reaction of adsorbed SiF with adsorbed H to form adsorbed HF and adsorbed Si on molybdenum (110) by rev-vdW-DF2 (remark: not checked against measurements) => reaction energy (each species adsorbed separately) 1.89 eV
surface dissociation step Al(CH3)F* + * → Al(CH3)* + F* on Al/Ir-terminated IrAl(110) by optB88-vdW//rev-vdW-DF2 (remark: this method puts whole depositions too far uphill) => reaction energy (each species adsorbed separately) 0.82 eV
reaction Ta(NH2)* → Ta* + NH2* on N-terminated ε-TaN(10-11) by optB88-vdW//rev-vdW-DF2 (remark: this method puts whole depositions too far uphill) => reaction energy (each species adsorbed separately) 0.17 eV
non-crystalline Al2O3 with 7.2 surface OH groups per square nanometer, reaction SiMe3Cl → SiC3H9* + Cl* (SiMe3Cl = chlorotrimethylsilane), 1.11 nm² cell by r²SCAN+rVV10 (remark: not checked against measurements; one patch of a glass that a learned potential made; the slab has a lower form) => reaction energy (from the separated reactants to the adsorbed products) -0.95 eV